Calculated properties

Calculations on GeTi in Cmcm, No. 63 with r2SCAN meta-GGA yield a density of states within about 0.4 eV of the Fermi level of 0.470 states/eV per atom and a highest zone-centre vibration of the computed cell of 308.0 cm⁻¹.
Calculations on Al₉SrY₂ in R3̄m, No. 166 (using the LaY₂Al₉ cell parameters) with WC yield a density of states within about 0.4 eV of the Fermi level of 0.466 states/eV per atom.
With DFT-LDA, we obtain for LaCePt2In6 in Amm2 a density of states within about 0.4 eV of the Fermi level of 1.351 states/eV per atom, a spin polarisation near the Fermi level of 45.58 % and a largest spin moment on one atom of 0.741 μB.
Calculations on Mo₂S₆Se₂VW in P1, No. 1 with HSE06+D3(BJ) yield a density of states within about 0.4 eV of the Fermi level of 0.243 states/eV per atom and an energy of mixing from WMoS3Se and VMoS3Se in the Cm structure of 2.262 meV/atom.
Calculations on AgCu₃Nb₂ in P6̄m2, No. 187 with rSCAN yield a density of states within about 0.4 eV of the Fermi level of 0.361 states/eV per atom.
With r2SCAN meta-GGA, we obtain for FeIr₄ in I4/m, No. 87 (remark: not the ground state) a density of states within about 0.4 eV of the Fermi level of 0.781 states/eV per atom, a spin polarisation near the Fermi level of -2.41 % and a largest spin moment on one atom of 3.248 μB.
Calculations on Ga₄NP₃ in Pm3̄m, No. 221 with GGA-PBEsol yield a density of states within about 0.4 eV of the Fermi level of 0.449 states/eV per atom and a highest zone-centre vibration of the computed cell of 332.3 cm⁻¹.
With DFT-LDA, we obtain for Cd₅Se₈Sn₃ in R3̄m, No. 166 (+1.5% equibiaxial strain in (0001)) a density of states within about 0.4 eV of the Fermi level of 0.140 states/eV per atom, an energy relative to the unstrained cell of 3.023 meV/atom and a mean in-plane stress, positive in tension of 1.388 GPa.
Calculations on In₂KPbRbSn in Imm2, No. 44 with MS-PBEl (remark: doubtful) yield a density of states within about 0.4 eV of the Fermi level of 0.277 states/eV per atom.
Calculations on BaSrLa2Pt8 in Immm with BEEF-vdW yield a density of states within about 0.4 eV of the Fermi level of 0.611 states/eV per atom.
Calculations on LiAu in P4/nmm (2 + 2 superlattice) with AM05 yield a density of states within about 0.4 eV of the Fermi level of 0.209 states/eV per atom.
Calculations on In₆S₂Se₂Te₅ in C2/m, No. 12 with optB86b-vdW yield a density of states within about 0.4 eV of the Fermi level of 0.261 states/eV per atom.